Compound & Symmetry & System & Functional & Remark & Result \\
\hline
GaSb & - & point defect Ga_Sb, lowest-energy configuration for each charge state & hybrid DFT (HSE06) & the spin is unsure; not checked against measurements & ΔEf (q = 0) at a hydrostatic volume change ΔV/V0 = +1.5% -4 meV; ΔE_form (+1% strain, uniaxial stress ∥ [110], q = 0, most stable orientation) -20 meV \\
4H-SiC & P6₃mc & (N_C + N_C) complex, lowest-energy configuration for each charge state & hybrid DFT (HSE06) & the pair may not be bound; a charge isn't stable at this strain; not checked against measurements & ΔEf (q = +1, EF = E_VBM) at a hydrostatic volume change ΔV/V0 = +1.5% 99 meV; change in defect formation energy at +2% biaxial strain in the (001) plane for charge state +1, with the Fermi level at the VBM 217 meV; E_form(ε = +1%) − E_form(ε = 0), uniaxial σ ∥ [100], q = +1, EF = EV, lowest-energy orientation 28 meV \\